First-principles data

When Zn at the Σ5 (001) twist grain boundary in fcc Ir (substituting for Ir, 2.71 solute atoms per nm²) is calculated with PBEsol + Landauer transport (remark: the same calculation in r2SCAN missed its lab check on pure metals' clean boundaries; may not be converged), the specific resistance added to the clean boundary's is 0.182 fΩ m², the specific resistance is 0.783 fΩ m², the mean electron reflection probability is 61.5 % and the Landauer conductance per area is 0.7852 ×10¹⁵ S/m². When the (21-31) twin boundary in hcp ruthenium containing cobalt impurities (substitutional (Ru replaced), solute loading 3.21 atoms per nm²) is calculated with LDA + Landauer transport (remark: the same calculation in r2SCAN missed its lab check on pure metals' clean boundaries; what a magnetic solute adds depends strongly on the functional; the functionals differ on the solute's moment; may not be converged; its magnetic state is unsure), the specific resistance added to the clean boundary's is -0.001 fΩ m², the specific resistance is 0.758 fΩ m², the mean electron reflection probability is 53.4 % and the Landauer conductance per area is 0.7049 ×10¹⁵ S/m².